Simulation summary

DFT-PBEsol predicts that Mg2CuNiGe2 in Ibam has an atomic volume of 15.8 A^3/atom. DFT-HSE06 gives H_{i}⁰ in CsNa2P in Pmmn (32-atom simulation cell) a calculated largest energy gap near the Fermi level of 0.841 eV and a calculated gap between the highest occupied and lowest unoccupied levels of 0.000 eV. WC predicts that v_{Hf}⁰ (next to 3 Se and 3 Te) in a sheet of Hf2PtSe3Te3 (27-atom simulation cell) has a calculated largest energy gap near the Fermi level of 0.282 eV and a calculated gap between the highest occupied and lowest unoccupied levels of 0.000 eV. DFT-r2SCAN predicts that the (11-20) Co2Cu2In3Sb3 surface in P3m1 (d_slab = 6.2 Å) has a vacuum work function of 4.20 eV. DFT-HSE06 gives a neutral Sb vacancy (site 4 of 5) in In8As3Sb5 in R3m (48-atom cell, from the pure elements) (remark: doubtful: it includes the strain energy of another functional's geometry) a formation energy E_f of 2.67 eV. MS-B86bl gives Mn substituting for Ga (next to 3 N and 1 P) in Ga3N2P in R3 (1 in 24) a M_tot per cell of 4 μ_B and a maximum local spin moment of 3.830 μ_B. DFT-r2SCAN gives the (100) surface of LaAuO3 in P21/m (15.3 Å film) a surface energy γ of 0.68 J m⁻². DFT-r2SCAN gives Ag2ZnGeTe4 in I-42m a cell length a of 6.151 angstrom and a lattice constant c of 12.95 angstrom. DFT-PBEsol gives F6NbPb in Fm-3m (remark: doubtful: a missing or small moment may come from starting with too little spin, or none) a DOS near EF (about ±0.2 eV) of 1.835 states/eV per atom. rVV10 predicts that an atomically thin sheet of SSeW in Pmma (1 layer thick) has an enthalpy of formation of -0.59 eV atom⁻¹. DFT-PBEsol gives the (111) L12 Cu3Pt surface (d_slab = 4.2 Å) a surface energy γ of 1.78 J m⁻². PET-MAD-S 1.6 (machine-learned potential) predicts that the (110) N4NbTa2Zr surface in P4mm (d_slab = 11.0 Å) has a surface energy γ of 1.08 J m⁻². DFT-HSE06 predicts that Ag3AuO6 in P1 has an alloy formation enthalpy from the Fdd2 parent compounds Ag2O3 and Au2O3 of -7.819 meV atom⁻¹. DFT-r2SCAN gives a (100)-oriented film of AgAuSc (film thickness ~9 Å) a DOS near EF (about ±0.2 eV) of 0.528 states/eV per atom. rev-vdW-DF2 predicts that a sheet of Cu2MoCl6 in R-3 (1 layer) has a DOS near EF (about ±0.2 eV) of 0.520 states/eV per atom, a spin polarisation of the electronic states near the Fermi level of 99.98 % and a maximum local spin moment of 1.768 μ_B. DFT-r2SCAN gives CoIrScSn in F-43m a cell length a of 6.352 angstrom, a density of 10.75 g/cc, a mean nearest-neighbor separation of 2.750 angstrom and a minimum distance between any two atoms of 2.750 angstrom. DFT-HSE06 gives the (001) La2O6SnSr surface in P21/c (d_slab = 6.0 Å) an electron affinity of 2.39 eV. SG4 predicts that the (11-20) surface of Rb2K2CdP2 in R-3m (8.7 Å film) has a calculated Eg (direct) of 0.366 eV. DFT-r2SCAN predicts that SSbU in P4/nmm has a DOS near EF (about ±0.4 eV) of 0.719 states/eV per atom, a spin polarisation of the electronic states near the Fermi level of 75.74 % and a maximum local spin moment of 2.542 μ_B. DFT-PBEsol gives a neutral Ru vacancy in RuPd7 in Fm-3m (32-atom cell, Ru-rich) (remark: doubtful) a formation energy E_f of 0.59 eV. mBEEF predicts that NPSr2Zn in P21/m has an enthalpy of formation of -0.92 eV atom⁻¹. DFT-r2SCAN predicts that O8Pb2SrV2 in R-3m has an enthalpy of formation of -2.45 eV atom⁻¹. DFT-HSE06 gives the (001) surface of AgZn4 in C2/m (16.5 Å film) a vacuum work function of 4.04 eV. HSE12s+SOC gives the (10-10) AuNbSe2 surface in P63/mmc (d_slab = 8.9 Å) (remark: doubtful) a vacuum work function of 4.38 eV. GW (G0W0@r²SCAN) predicts that Mo_{V} in MgO3V in Cmcm (site fraction 1/6) has a calculated gap between the highest occupied and lowest unoccupied levels of 2.729 eV. PET-OMat-S (machine-learned potential) gives As4La5S in I4/mmm an enthalpy of formation of -1.70 eV atom⁻¹. DFT-PBEsol gives As_{Ge} in BaGeIr in P4/nmm (site fraction 1/16) an energy of substitution of -0.37 eV. DFT-PBEsol predicts that La2O5Pb in Pbam has a me* of 0.29 m_e. HSEsol gives a neutral La-on-Al antisite (4-fold site) in La2AuZn4Al3 in P-4m2 (30-atom cell) a DOS near EF (about ±0.4 eV) of 0.337 states/eV per atom. HSEsol gives the (11-20) HgMg2Te4Zn surface in P3m1 (d_slab = 9.0 Å) an electron affinity of 3.62 eV. DFT-PBEsol gives the (010) C5OZr6 surface in C2/m (d_slab = 14.8 Å) a DOS near EF (about ±0.2 eV) of 0.380 states/eV per atom. AM05 gives Ru_{Ir}⁰ in Ir3O8Ru in R-3 (24-atom simulation cell) a DOS near EF (about ±0.4 eV) of 0.592 states/eV per atom.